Computed values

Ta₈Ni₃C (space group #89) by MACE-MPA-0 (machine-learned potential) => elastic tensor component C44 69.53 GPa, ν (Hill average) 0.373, v_L (polycrystal) 4.650 km/s, polycrystalline transverse sound velocity 2.094 km/s, elastic-constant Debye temperature T_D 284.6 K
ZrNiCuAl (space group F-43m) by HSE06 hybrid DFT => elastic tensor component C44 64.09 GPa, ν (Hill average) 0.335, v_L (polycrystal) 5.668 km/s, polycrystalline transverse sound velocity 2.822 km/s, elastic-constant Debye temperature T_D 386.4 K
LiBaN (space group #131) by PET-OMat-S (machine-learned potential) => elastic tensor component C44 11.70 GPa, ν (Hill average) 0.311, v_L (polycrystal) 4.073 km/s, polycrystalline transverse sound velocity 2.135 km/s, elastic-constant Debye temperature T_D 256.9 K
Ga₂SiSe (space group #122) by PET-OMAD-S+D3(BJ) (machine-learned potential) => elastic tensor component C44 43.29 GPa, ν (Hill average) 0.281, v_L (polycrystal) 4.855 km/s, polycrystalline transverse sound velocity 2.680 km/s, elastic-constant Debye temperature T_D 316.4 K
Ba2SrCaSb2 (space group P-4m2) by PET-MAD-S 1.6 (machine-learned potential) => elastic tensor component C44 15.17 GPa, ν (Hill average) 0.246, v_L (polycrystal) 3.382 km/s, polycrystalline transverse sound velocity 1.964 km/s, elastic-constant Debye temperature T_D 192.0 K
Ga₅PSb₄ (space group #160) by PET-OMAD-S (machine-learned potential) => elastic tensor component C44 24.25 GPa, ν (Hill average) 0.276, theoretical Vickers hardness (H_v, empirical model) 4.143 GPa, v_L (polycrystal) 4.061 km/s, polycrystalline transverse sound velocity 2.258 km/s, elastic-constant Debye temperature T_D 250.3 K
Cs₃Ag₂I (space group #123) by DFT-LDA (remark: doubtful: it relaxed to a cell whose proportions differ from the given one's by over 8%) => elastic tensor component C44 6.68 GPa, ν (Hill average) 0.257, v_L (polycrystal) 2.144 km/s, polycrystalline transverse sound velocity 1.226 km/s, elastic-constant Debye temperature T_D 119.5 K
BaLaAuGa (space group #216) by DFT (PBEsol) => elastic tensor component C44 21.34 GPa, ν (Hill average) 0.337, v_L (polycrystal) 2.998 km/s, polycrystalline transverse sound velocity 1.485 km/s, elastic-constant Debye temperature T_D 163.3 K
Ni₄Ag (space group #166) by PET-OMat-S (machine-learned potential) => elastic tensor component C44 53.50 GPa, ν (Hill average) 0.327, v_L (polycrystal) 5.261 km/s, polycrystalline transverse sound velocity 2.670 km/s, elastic-constant Debye temperature T_D 386.8 K
CsYSe2 (space group R3m) by PET-OMat-S (machine-learned potential) => elastic tensor component C44 16.13 GPa, ν (Hill average) 0.264, v_L (polycrystal) 3.515 km/s, polycrystalline transverse sound velocity 1.990 km/s, elastic-constant Debye temperature T_D 205.2 K
AuFe₂Zn (space group #123) by PET-OMat-S (machine-learned potential) => elastic tensor component C44 77.48 GPa, ν (Hill average) 0.334, v_L (polycrystal) 4.222 km/s, polycrystalline transverse sound velocity 2.110 km/s, elastic-constant Debye temperature T_D 293.1 K
BaAu2Zn2 (space group I4/mmm) by PET-OMAD-S (machine-learned potential) => elastic tensor component C44 21.41 GPa, ν (Hill average) 0.406, v_L (polycrystal) 2.887 km/s, polycrystalline transverse sound velocity 1.146 km/s, elastic-constant Debye temperature T_D 137.7 K
CoGaSn (space group #216) by DFT (PBEsol) => elastic tensor component C44 45.10 GPa, Drude ħω_p (rms average over x, y and z) 6.333 eV, ⟨ρλ⟩ (orientational average) 7.875 10⁻¹⁶ Ω m², ν (Hill average) 0.332, v_L (polycrystal) 4.713 km/s, polycrystalline transverse sound velocity 2.363 km/s
TaPt2Ni (space group I4/mmm) by SevenNet-l3i5 (machine-learned potential) => elastic tensor component C44 67.55 GPa, ν (Hill average) 0.389, v_L (polycrystal) 4.074 km/s, polycrystalline transverse sound velocity 1.737 km/s, elastic-constant Debye temperature T_D 236.9 K
La₂PtSe (space group #166) by PET-OMat-S (machine-learned potential) => elastic tensor component C44 19.19 GPa, ν (Hill average) 0.347, v_L (polycrystal) 3.314 km/s, polycrystalline transverse sound velocity 1.604 km/s, elastic-constant Debye temperature T_D 175.1 K
LiCdAs (space group #186) by DFT (PBEsol) => elastic tensor component C44 20.83 GPa, ν (Hill average) 0.289, v_L (polycrystal) 3.895 km/s, polycrystalline transverse sound velocity 2.120 km/s, elastic-constant Debye temperature T_D 259.1 K
In₅P₂AsBi₂ (space group #160) by MACE-MPA-0 (machine-learned potential) => elastic tensor component C44 12.23 GPa, ν (Hill average) 0.365, v_L (polycrystal) 3.323 km/s, polycrystalline transverse sound velocity 1.534 km/s, elastic-constant Debye temperature T_D 162.2 K
Pb3CdSe2Te2 (space group R-3m) by GFN1-xTB (tight binding) => elastic tensor component C44 35.03 GPa, ν (Hill average) 0.355, v_L (polycrystal) 3.445 km/s, polycrystalline transverse sound velocity 1.634 km/s, elastic-constant Debye temperature T_D 180.8 K
Pd₂AgB (space group #160) by PET-OMat-S (machine-learned potential) => elastic tensor component C44 41.08 GPa, ν (Hill average) 0.378, v_L (polycrystal) 4.074 km/s, polycrystalline transverse sound velocity 1.805 km/s, elastic-constant Debye temperature T_D 249.1 K
Mg₄Zn₃Ga (space group #123) by SevenNet-l3i5 (machine-learned potential) => elastic tensor component C44 15.07 GPa, ν (Hill average) 0.430
CsPbAlCl6 (space group P312) by MACE-MPA-0+D3(BJ) (machine-learned potential) => elastic tensor component C44 7.91 GPa, ν (Hill average) 0.388, v_L (polycrystal) 2.719 km/s, polycrystalline transverse sound velocity 1.164 km/s, elastic-constant Debye temperature T_D 120.6 K
PtZnIn2 (space group P63/mmc) by PET-OMAD-S (machine-learned potential) (remark: doubtful: the cell is unstable against strain in DFT) => elastic tensor component C44 2.89 GPa, ν (Hill average) 0.462
Zn₂In₃GaO₈ (space group #166) by PET-OMAD-S (machine-learned potential) => elastic tensor component C44 59.49 GPa, ν (Hill average) 0.319, v_L (polycrystal) 6.004 km/s, polycrystalline transverse sound velocity 3.095 km/s, elastic-constant Debye temperature T_D 448.9 K
Zn2GeSiN4 (space group I-42m) by PET-OMat-S (machine-learned potential) => elastic tensor component C44 131.6 GPa, ν (Hill average) 0.255, v_L (polycrystal) 7.681 km/s, polycrystalline transverse sound velocity 4.407 km/s, elastic-constant Debye temperature T_D 654.3 K
ZnIn₆SnN₈ (space group #111) by PET-OMat-S (machine-learned potential) => elastic tensor component C44 81.71 GPa, ν (Hill average) 0.294, v_L (polycrystal) 5.466 km/s, polycrystalline transverse sound velocity 2.955 km/s, elastic-constant Debye temperature T_D 392.9 K
MgLu₂Al₇ (space group #115) by PET-OMat-S (machine-learned potential) => elastic tensor component C44 17.40 GPa, ν (Hill average) 0.371
WRu₂In (space group #123) by PET-OMat-S (machine-learned potential) => elastic tensor component C44 85.54 GPa, ν (Hill average) 0.344, v_L (polycrystal) 4.510 km/s, polycrystalline transverse sound velocity 2.197 km/s, elastic-constant Debye temperature T_D 291.0 K
Sc₃Ru₂Al (space group #123) by PET-OMAD-S (machine-learned potential) => elastic tensor component C44 54.20 GPa, ν (Hill average) 0.282, v_L (polycrystal) 5.661 km/s, polycrystalline transverse sound velocity 3.119 km/s, elastic-constant Debye temperature T_D 403.1 K
RbMgSbI₆ (space group #149) by PET-OMat-S (machine-learned potential) => elastic tensor component C44 3.49 GPa, ν (Hill average) 0.308, v_L (polycrystal) 1.943 km/s, polycrystalline transverse sound velocity 1.023 km/s, elastic-constant Debye temperature T_D 93.76 K
MgPd2Zn3 (space group P6/mmm) by PET-OMAD-S (machine-learned potential) => elastic tensor component C44 45.61 GPa, ν (Hill average) 0.329, v_L (polycrystal) 4.644 km/s, polycrystalline transverse sound velocity 2.344 km/s, elastic-constant Debye temperature T_D 312.3 K
NaRhTe₂ (space group #160) by PET-OMat-S (machine-learned potential) => elastic tensor component C44 6.57 GPa, ν (Hill average) 0.360, v_L (polycrystal) 2.996 km/s, polycrystalline transverse sound velocity 1.401 km/s, elastic-constant Debye temperature T_D 158.2 K
PtCuAl₆ (space group #123) by EAM (force field) => elastic tensor component C44 58.62 GPa, ν (Hill average) 0.301, v_L (polycrystal) 5.330 km/s, polycrystalline transverse sound velocity 2.843 km/s, elastic-constant Debye temperature T_D 381.5 K